the transition state of the gas-phase ligand exchange Ir(Me-amd)(CO)2 + Zn(C2H5)2 → Ir(C2H5)(CO)2 + Zn(Me-amd)(C2H5), singlet path; Me-amd: N,N'-dimethylacetamidinate by ωB97X-D3(BJ) => bond-forming Zn···N distance 3.17 Å, forming-bond Zn-N Mayer BO 0.03
the gas-phase protolysis Zn(C2H5)(NH2) + NH3 → Zn(NH2)2 + C2H6 by ωB97X-D3(BJ) => Zn-N distance (new bond, first product) 1.81 Å, Mayer bond order of the first product's new zinc–nitrogen bond 1.06, Zn Hirshfeld charge (first product) 0.53 e, new H–C bond length in the second product 1.10 Å, H-C Mayer BO (bond formed, product 2) 0.98